Simulation summary

With r²SCAN, we obtain for InAl3O6 (R-3) a density of 4.822 g/cc, a mean NN distance of 1.888 Å, a cell length a of 5.048 Å, a length of lattice vector c of 13.66 Å and an In-site bond length averaged over the 6 nearest neighbours of 2.156 Å.

Calculations on cubic perovskite BaNbO3 (Pm-3m) with PBEsol yield a density of 6.793 g/cc, a mean NN distance of 2.210 Å, a cell length a of 4.082 Å and a Ba-site bond length averaged over the 12 nearest neighbours of 2.886 Å. Experiment gives it a = 4.093 Å (perovskite, second of two samples, powder diffraction).

Calculations on PbGe (F-43m) with PBEsol yield a density of 7.402 g/cc, a mean NN distance of 2.732 Å, a cell length a of 6.309 Å and a Pb-site bond length averaged over the 4 nearest neighbours of 2.732 Å.

Calculations on LiI (Fm-3m) (-2% biaxial strain in the (001) plane) with PBEsol yield a density of 4.447 g/cc, a mean NN distance of 2.892 Å, a shortest Li–X distance (X in the first shell) of 2.892 Å, a largest Li–ligand distance in the first coordination shell of 2.987 Å and a strain along the (001) plane normal of 1.228 %. Experiment gives unstrained LiI (B1, Fm-3m) a density of 4.06 g/cm³.

Calculations on vanadium dioxide (Fm-3m) with PBEsol yield a density of 5.317 g/cc, a mean NN distance of 2.034 Å, a cell length a of 4.697 Å and a V-site bond length averaged over the 8 nearest neighbours of 2.034 Å. In experiments on VO2 (P21/c), the density is 4.65 g/cm³.

With PBEsol, we obtain for LuAl2GaO6 (R3) a density of 6.602 g/cc, a mean NN distance of 1.927 Å, a cell length a of 5.071 Å and a length of lattice vector c of 13.37 Å.

Calculations on LaAg2 (P6/mmm) with PBEsol yield a density of 8.396 g/cc, a mean NN distance of 2.927 Å, a cell length a of 4.766 Å, a length of lattice vector c of 3.566 Å and an Ag-site bond length averaged over the 3 nearest neighbours of 2.751 Å.

With rev-vdW-DF2, we obtain for sodium metathioborate (Pmc2_1) a density of 1.907 g/cc, a mean NN distance of 2.042 Å, a cell length a of 3.203 Å, a cell parameter along the b axis of 4.302 Å, a length of lattice vector c of 12.37 Å and a Na-site bond length averaged over the 5 nearest neighbours of 2.757 Å.

With PBEsol, we obtain for Mg3ZnO4 (R-3m) a density of 4.449 g/cc, a mean NN distance of 2.106 Å, a cell length a of 2.992 Å, a length of lattice vector c of 29.22 Å and a shortest interatomic distance involving Zn of 2.137 Å.

Calculations on Cd4S3Se (R-3m) with PBEsol yield a density of 6.391 g/cc, a mean NN distance of 2.717 Å, a cell length a of 3.854 Å, a length of lattice vector c of 37.86 Å and a Cd-site bond length averaged over the 6 nearest neighbours of 2.728 Å.

Calculations on GeNiSi (F-43m) (-1% biaxial strain parallel to (001)) with PBEsol yield a density of 6.273 g/cc, a mean NN distance of 2.393 Å, a shortest Ge–X distance (X in the first shell) of 2.393 Å, a largest Ge–ligand distance in the first coordination shell of 2.393 Å and a strain along the (001) plane normal of 1.353 %.

With PBE, we obtain for potassium niobate (Pm-3m) (-0.75% biaxial strain parallel to (110)) a density of 4.630 g/cc, a mean NN distance of 2.168 Å, a shortest Nb–X distance (X in the first shell) of 1.998 Å, a largest Nb–ligand distance in the first coordination shell of 2.010 Å and a strain along the (110) plane normal of 0.495 %. As measured, unstrained KNbO3 (cubic perovskite, Pm-3m) has a density of 4.634 g/cm³ (calculated from crystal structure).

Calculations on SnSrRu2O6 (Imm2) with PBEsol yield a density of 7.079 g/cc, a mean NN distance of 2.053 Å, a cell length a of 5.520 Å, a cell parameter along the b axis of 7.635 Å, a length of lattice vector c of 5.615 Å and a Sn-site bond length averaged over the 12 nearest neighbours of 2.771 Å.

Calculations on Zn2Ge2N3Cl3 (R3) with r²SCAN yield a density of 4.801 g/cc, a mean NN distance of 2.071 Å, a cell length a of 5.453 Å, a length of lattice vector c of 17.10 Å and a first-shell ⟨d⟩ at the Zn site of 2.259 Å.

Calculations on zinc arsenide (Ia-3) (-1% biaxial strain parallel to (001)) with PBE yield a density of 5.470 g/cc, a mean NN distance of 2.478 Å, a shortest As–X distance (X in the first shell) of 2.467 Å, a largest As–ligand distance in the first coordination shell of 2.571 Å and a strain along the (001) plane normal of 1.056 %. Experiment gives unstrained Zn3As2 (α, I41cd) a density of 5.578 g/cm³.

Calculations on Mg3PtSe2Te2 (Pmmm) with r²SCAN yield a density of 6.231 g/cc, a mean NN distance of 2.763 Å, a cell length a of 4.032 Å, a cell parameter along the b axis of 5.626 Å, a length of lattice vector c of 8.003 Å and a Pt-site bond length averaged over the 6 nearest neighbours of 2.733 Å.